Compound & Space group & System & Theory & Remark & Result & experiment \\
\hline
Mg3Zn2O5(100) & No. 12 & thickness t = 13.1 Å & rigid-ion Morse (force field) & - & surface energy σ 2.77 J m-2 & - \\
L10 PdPt & - & - & DFT (PBE) & - & mean atomic volume 15.4 Å^3/atom & - \\
hafnium nitride (HfN) & No. 194 & - & DFT-LDA & doubtful & avg. Fermi velocity vF 5.085 10⁵ m/s & - \\
MoAlGe & No. 153 & - & DFT (PBEsol) & - & a-axis lattice constant 4.801 Å; c lattice constant 6.665 Å & - \\
quartz (silica) & No. 152 & (0001) face, thickness t = 9.1 Å & DFT (PBE) & - & electron affinity (EA) 4.55 eV & SiO2 (phase not stated): electron affinity 0.9 eV \\
InAlSb2 & P3m1 & Sn substituting for Sb (site 5 of 6), 1 in 18 & DFT (PBEsol) & - & computed widest gap in the density of states around EF 0.347 eV; computed energy gap between occupied and unoccupied states 0.000 eV & - \\
TaNb5P6 & No. 44 & - & PET-MAD-S 1.6 (machine-learned potential) & - & incompressibility 170 GPa & - \\
BC2N(110) & No. 17 & thickness t = 12.8 Å & MS2 & - & computed lowest direct band-gap energy E_dir 0.691 eV & - \\